4H-silicon carbide (#186), interstitial silicon, minimum-energy configuration at every charge state by DFT (r2SCAN) (remark: not checked against measurements) => lowest principal value of the elastic dipole (positive if it expands the crystal) (charge 0) 8.8 eV, middle principal value of the elastic dipole (positive if it expands the crystal) (charge 0) 17.6 eV, highest principal value of the elastic dipole (positive if it expands the crystal) (charge 0) 38.7 eV
α-aluminum oxide, phosphorus substituting for oxygen, minimum-energy configuration at every charge state by DFT (r2SCAN) (remark: the supercell may bias an open shell's anisotropy; not checked against measurements) => lowest principal value of the elastic dipole (positive if it expands the crystal) (charge 0) 15.3 eV, middle principal value of the elastic dipole (positive if it expands the crystal) (charge 0) 27.9 eV, highest principal value of the elastic dipole (positive if it expands the crystal) (charge 0) 36.9 eV
ferroelectric orthorhombic hafnia, nitrogen substituting for oxygen neighboring a missing oxygen atom, ground-state configuration along the migration path by DFT (r2SCAN) (remark: a rival form or path lies close; not checked against measurements) => lowest principal value of the elastic dipole (positive if it expands the crystal) (charge +1, Fermi level at the valence band top) -4.9 eV, middle principal value of the elastic dipole (positive if it expands the crystal) (charge +1, Fermi level at the valence band top) 3.2 eV, highest principal value of the elastic dipole (positive if it expands the crystal) (charge +1, Fermi level at the valence band top) 7.3 eV
InGaZnO4 (P2/m), P on O's site, with its cations ordered, in its lowest form at each charge by hybrid DFT (HSE06) (remark: not checked against measurements) => lowest principal value of the elastic dipole (positive if it expands the crystal) (charge -1, Fermi level at the valence band top) 17.0 eV, middle principal value of the elastic dipole (positive if it expands the crystal) (charge -1, Fermi level at the valence band top) 19.2 eV, highest principal value of the elastic dipole (positive if it expands the crystal) (charge -1, Fermi level at the valence band top) 19.8 eV
c-silicon, substitutional nickel impurity, minimum-energy configuration at every charge state by hybrid DFT (HSE06) => lowest principal value of the elastic dipole (positive if it expands the crystal) (charge +1, Fermi level at the valence band top) -7.3 eV, middle principal value of the elastic dipole (positive if it expands the crystal) (charge +1, Fermi level at the valence band top) -6.4 eV, highest principal value of the elastic dipole (positive if it expands the crystal) (charge +1, Fermi level at the valence band top) 1.5 eV
wurtzite AlN (P63mc), Cd on Al's site, in its lowest form at each charge by DFT (r2SCAN) (remark: not checked against measurements) => lowest principal value of the elastic dipole (positive if it expands the crystal) (charge -1, Fermi level at the valence band top) 7.7 eV, middle principal value of the elastic dipole (positive if it expands the crystal) (charge -1, Fermi level at the valence band top) 17.1 eV, highest principal value of the elastic dipole (positive if it expands the crystal) (charge -1, Fermi level at the valence band top) 17.1 eV
beta-silicon nitride, niobium substituting for silicon, minimum-energy configuration at every charge state by DD-r²SCAN (remark: not checked against measurements) => lowest principal value of the elastic dipole (positive if it expands the crystal) (charge +1, Fermi level at the valence band top) 10.6 eV, middle principal value of the elastic dipole (positive if it expands the crystal) (charge +1, Fermi level at the valence band top) 16.3 eV, highest principal value of the elastic dipole (positive if it expands the crystal) (charge +1, Fermi level at the valence band top) 18.7 eV
wurtzite GaN (P63mc), Cr on Ga's site, in its lowest form at each charge by DD-r²SCAN (remark: not checked against measurements) => lowest principal value of the elastic dipole (positive if it expands the crystal) (charge +1, Fermi level at the valence band top) -3.1 eV, middle principal value of the elastic dipole (positive if it expands the crystal) (charge +1, Fermi level at the valence band top) 0.6 eV, highest principal value of the elastic dipole (positive if it expands the crystal) (charge +1, Fermi level at the valence band top) 0.6 eV